HSE06 gives K₂NaUF₆ in Fm3̄m, cubic (remark: doubtful) a N(E) within ~0.2 eV of E_F of 0.876 states/eV per atom and a spin polarisation in the vicinity of the Fermi level of 96.37 %. HISS predicts that Lu₂SnSe in R3̄m, rhombohedral has a N(E) within ~0.2 eV of E_F of 0.166 states/eV per atom, an average electron speed at the Fermi level of 6.513 10⁵ m/s, a shear modulus (VRH average) of 36.62 GPa, an E_VRH of 91.29 GPa, a C11 of 95.23 GPa and a C12 of 37.16 GPa.